DFT results

RPBE predicts that Sb substituting for Si (site 8 of 9) in GeSi3 (P3m1) (1 in 27) (remark: doubtful: it includes the strain energy of another functional's geometry) has a substitutional energy of 1.00 eV.
LDA gives Zn substituting for Mn in MnFe (Pm-3m) (12.5% Zn) a unit cell dimension a of 2.746 angstrom, an average distance from the dopant site to its 8 nearest neighbors of 2.420 angstrom and a relative change in mean atomic volume of 0.460 %.
GGA-PBE gives FeCoPd2 (110) (Pmmm) (8.8 Å slab) a surface formation energy of 1.55 J m-2.
PET-OMat-S+D3(BJ) (machine-learned potential) predicts that ordered W0.5Mo0.5Te2 (C2/m) has a lowest optical-branch frequency at the BZ center (negative for an imaginary mode) of 27.63 1/cm.
GGA-PBEsol gives a sheet of Sb6SSe4Te4 (remark: doubtful) an electron affinity of 4.62 eV.
LDA gives zinc-blende CdTe (F-43m) a unit cell dimension a of 6.423 angstrom. As measured, it has a = 6.48 Å (β, cubic).
r²SCAN gives a neutral Co vacancy in half-Heusler TiCoSb (F-43m) (24-atom cell) a net magnetic moment of the simulation cell (spin only) of 0.997 μ_B and a max. atomic spin moment m_s of 0.265 μ_B.
PBE+D3(BJ) gives Bi substituting for Zr in HfZrSnS6 (P3m1) (1 in 4) a substitutional energy of 4.96 eV.
GGA-PBEsol predicts that a neutral missing Nb atom (VNb) (site 2 of 2) in ordered Ta0.25Nb0.75P (C2) (32-site supercell) has a mean outward displacement of first-shell atoms from the defect site of -0.042 angstrom and a max. displacement of host atoms of 0.077 angstrom.
HSEsol gives a sheet of Sn3GeTe2S2Se4 (remark: doubtful: this k-mesh is coarse for a metal) a work function Φ of 5.13 eV.
GGA-PBE gives the (001) surface of rock-salt YSe (Fm-3m) (11.4 Å film) (remark: doubtful: it includes the strain energy of another functional's geometry) a surface formation energy of 0.33 J m-2.
r²SCAN predicts that a neutral Sn interstitial in SnMgO2 (P21/m) (32-atom cell, from the pure elements) has a formation energy of 2.81 eV.